{"compound": "Ge (Fd-3m) with Pb on 0.781% of the Ge sites (3.4×10²⁰ cm⁻³)", "system": "periodic array of neutral dopants, at the undoped r2SCAN lattice, no spin-orbit coupling, conduction band edge taken at L", "method": "LAK on r²SCAN geometries", "remark": "the same calculation in HSE06 missed its lab check", "calculated change in the band gap on doping (between the host-like band edges) [eV]": -0.027}
{"compound": "the gas-phase ion-pair formation e⁻ + CoCp(C2Me2)(CO) → Co(C2Me2)(CO)⁺ + Cp⁻ + e⁻", "system": "C2Me2: 2-butyne", "method": "PBE0-D3(BJ)//ωB97X-D3(BJ)", "remark": "not checked against measurements", "thermochemical threshold energy at 0 K [eV]": 7.24}
{"compound": "m-hafnium oxide", "system": "nickel interstitial, total magnetic moment 1 μB for q = +1 and 0 μB for q = 0", "method": "DFT-HSE06", "remark": "a lower electronic state was found; such energies were too low in their lab check", "vertical photoionization energy (electron release from charge 0) [eV]": 2.88}
{"compound": "surface reaction CH3NH_ads → CH3N_ads + H_ads on tetragonal MoSi2(110) terminated by both Mo and Si atoms", "method": "r²SCAN+rVV10//rev-vdW-DF2", "remark": "the same calculation in rev-vdW-DF2 missed its lab check", "activation barrier from the adsorbed reactant [eV]": 1.02}
{"compound": "amorphous GaZnO_x (Ga/Zn = 1/1)", "system": "Ga atom (neighbours O at 1.88, 1.88, 1.89 and 1.95 Å; nearest metal Zn at 3.02 Å; 2.27 Å from the defect) at an O vacancy (charge +2; the missing O was bonded to 1 Ga and 2 Zn; nearest metals Ga at 2.3 Å, Zn at 2.4 Å, Zn at 2.9 Å, Ga at 2.9 Å and Ga at 3.1 Å)", "method": "HSE06 ΔSCF on r²SCAN geometries", "remark": "not checked against measurements; a learned potential made the glass; without the cell's charged background, about 0.2 eV higher per unit of positive charge", "core-level Ga 2p binding-energy shift (relative to its element's mean in the defect-free film) [eV]": 1.27}
{"compound": "a free-standing (111) film of 5 cation layers cut from polar orthorhombic (Pca21) Hf0.5Zr0.5O2", "system": "polar axis c, Hf and Zr in alternate planes, with 2 × (OH⁻ added on the positive face and H⁺ added on the negative face) per 45 Å² cell", "method": "LDA on r²SCAN+rVV10 geometries", "remark": "not checked against measurements; sensitive to the arrangement of H", "vacuum level at the polarization's positive face minus that at its negative face [eV]": 0.04}
{"compound": "amorphous 1:3:6 indium-gallium-zinc oxide", "system": "O atom (neighbours Ga at 1.86 Å (which has 4 O), Ga at 1.88 Å (4 O), Zn at 1.90 Å (4 O)), quenched, defect-free, sample ID 5", "method": "DFT-r2SCAN", "remark": "not checked against measurements; a learned potential made the glass", "initial-state O 1s binding-energy shift (relative to its element's mean in the defect-free film) [eV]": 0.47}
{"compound": "reaction Ru(Me-amd)2(CO)2* → Ru(Me-amd)(CO)2* + Me-amd* on Ru(0001)", "system": "Me-amd: N,N'-dimethylacetamidinate", "method": "harmonic transition-state theory on rev-vdW-DF2", "remark": "this method missed its lab check on barriers; a ligand is bound by another atom than usual; DFT didn't follow the whole path", "log10 of the backward rate constant in s⁻¹ (300 °C, per site at unit coverages)": 4.1}
{"compound": "splitting of surface-bound NiCl into adsorbed nickel and chlorine atoms on Al-terminated Ni2Al3(10-11)", "method": "optB88-vdW//rev-vdW-DF2", "remark": "the same calculation in rev-vdW-DF2 missed its lab check", "activation barrier from the adsorbed reactant [eV]": 0.31}
{"compound": "amorphous In-Ga-Zn oxide (In:Ga:Zn = 1:4:1)", "system": "Ga atom (bonded to 4 O and 1 H; to 4 O without the defect; 1.68 Å from the defect) at an O vacancy holding one H (charge +1; as H on metal; the missing O was bonded to 2 Ga and 1 Zn; nearest metals Zn at 1.6 Å, Ga at 1.7 Å, Ga at 3.1 Å, Ga at 3.1 Å and Ga at 3.3 Å)", "method": "DFT-r2SCAN", "remark": "such values missed their lab check; a learned potential made the glass", "quadrupole coupling C_Q of ⁷¹Ga [MHz]": 11.4, "field-gradient asymmetry η": 0.62}
{"compound": "P vacancy near the HfO2/In-terminated InP(001) interface", "system": "2.0 Å into the InP from interface 2, the lower cation-terminated (001) face of InP against HfO2, at a site bonded to 4 In", "method": "DFT-HSE06", "remark": "one site in one model; one charge is only metastable; includes a wider rearrangement of the stack; this method missed its lab check; includes rebonding", "vertical level above valence band of InP (charge -2 to -1) [eV]": 1.37, "relaxation energy after the vertical transition (charge -2 to -1) [eV]": 0.45, "mass-weighted displacement ΔQ between the charge states (-1/-2) [amu^½ Å]": 17.1}
{"compound": "2H-tungsten disulfide", "space_group": "P6_3/mmc", "system": "hydrogen interstitial, μ_tot(q = +1) = 0 μB, μ_tot(q = 0) = 1 μB, q = +1 in a metastable atomic configuration", "method": "DFT-HSE06", "remark": "from an extrapolated curve; such values missed their lab check", "relaxation energy (charge 0, from the geometry of charge +1) [eV]": 0.72}
{"compound": "the aqueous cleavage of the Si-O bond of SiF3-OSiH3 (a cluster model of SiO2) by F⁻", "system": "1 further explicit water, etchant at 1 mol/L, associative path", "method": "LC-ωPBE-D3(BJ)/SMD//B3LYP-D4", "remark": "this method missed its lab check; with so few waters the barrier may be far off", "Gibbs energy barrier at 25 °C (largest rise from the reactants or any minimum reached first, even off the path) [kJ/mol]": 72.7, "log10 of the Eyring rate per bond in s⁻¹ (25 °C, 1 mol/L of etchant)": 0.1}
{"compound": "reaction Cu(hfac)(cod)* → Cu(hfac)* + cod* on Al-terminated θ-CuAl2(001) precovered with 3.8 C2H5 per nm²", "system": "1.83 nm² cell, cod: 1,5-cyclooctadiene, hfac: hexafluoroacetylacetonate", "method": "RPBE//rev-vdW-DF2", "remark": "the surface itself rearranges; the layer rearranges into a higher form than its reference, and a lower one may exist; further bonds break past the saddle", "energy of the transition state relative to the gas-phase reactant [eV]": 1.68}
{"compound": "grain-boundary Mg in fcc Cu (Σ19 symmetric tilt, (331) plane, [1-10] axis)", "system": "solute concentration at the boundary of 1 atom/1.11 nm²", "method": "RPBE", "remark": "only its sign in r2SCAN was checked against measurements", "Rice-Wang change in the work of separation per solute atom (negative if embrittling) (solute at its most stable site on either fracture surface) [eV]": -0.14}
{"compound": "amorphous In-Ga-Zn oxide (In:Ga:Zn = 10:1:1)", "system": "O atom (bonded to 3 In; to 4 In without the defect; 3.29 Å from the defect) at an O vacancy (charge +2; the missing O was bonded to 2 In and 1 Zn; nearest metals In at 2.4 Å, Zn at 2.5 Å, In at 2.6 Å, In at 3.3 Å and In at 3.6 Å)", "method": "LAK on r²SCAN geometries", "remark": "such values missed their lab check; a learned potential made the glass; the structure isn't a minimum in HSE06; includes a lasting rearrangement of the glass", "quadrupole coupling C_Q of ¹⁷O [MHz]": 5.07}